Calculated properties

r2SCAN+U predicts that Mn₅F₁₄ in P1̄, #2 has an atomic volume of 13.0 Å3/atom.

optB86b-vdW gives CsCuSe in P6₃/mmc, #194 an atomic volume of 28.1 Å3/atom.

r2SCAN+rVV10 predicts that Na5Nb2Se8I5 in P1 has an atomic volume of 30.2 Å3/atom.

r2SCAN+U predicts that Li₄Mo₅O₁₀ in C2/m, #12 has an atomic volume of 10.7 Å3/atom.